α-cristobalite SiO2(101) surface with 4.9 single silanol groups per nm², Si atom (in a molecule with no bond to the surface; bonded to 2 N and 2 C) of intact adsorbed SiMe2(NMe2)2, adsorbed at an areal density of 0.61/nm² by r2SCAN ΔSCF on r2SCAN+rVV10 geometries (remark: its lab check passed, but had no case like this) => Si 2p3/2 binding energy (referenced to the vacuum level of the adsorbate-free surface, calibrated to one measured line) 106.47 eV, Si 2p3/2 BE shift from the substrate signal -2.17 eV, ΔBE_initial(Si 2p3/2) vs. substrate peak -1.75 eV, final-state contribution to the Si 2p3/2 core-level shift relative to the substrate peak -0.42 eV
H-covered Si(100)-p(2×1) with all dimers doubly occupied (one H per dimer Si), surface Si atom (bonded to H and 2 Si, and to Cl of the adsorbate; level with the adsorbate-free surface's top heavy atom; one of 2 alike) beside reacted Cl2 (split into 2 × Cl (on Si)), adsorbed at an areal density of 0.85/nm² by r2SCAN ΔSCF on r2SCAN+rVV10 geometries (remark: other products may be lower) => Si 2p3/2 binding energy (referenced to the vacuum level of the adsorbate-free surface, calibrated to one measured line) 104.94 eV, Si 2p3/2 BE shift from the substrate signal 1.09 eV, ΔBE_initial(Si 2p3/2) vs. substrate peak 0.57 eV, final-state contribution to the Si 2p3/2 core-level shift relative to the substrate peak 0.52 eV
bare (010) surface of NiSi (space group Pnma, b < a and b < c), surface Si atom (bonded to 4 Ni and Si, and to C of the adsorbate; 0.1 Å above the adsorbate-free surface's top heavy atom) beside reacted acetic acid (split into C2H3O (on Ni and Si) and OH (on Si)), adsorbed at an areal density of 0.89/nm² by r2SCAN ΔSCF on r2SCAN+rVV10 geometries (remark: its lab check passed, but had no case like this; the thin slab distorts; the surface is metastable, as it has a lower form; other products may be lower) => Si 2p3/2 core-level binding energy relative to EF (calibrated against one experimental peak) 98.97 eV, Si 2p3/2 BE shift from the substrate signal -0.60 eV, ΔBE_initial(Si 2p3/2) vs. substrate peak -0.63 eV, final-state contribution to the Si 2p3/2 core-level shift relative to the substrate peak 0.03 eV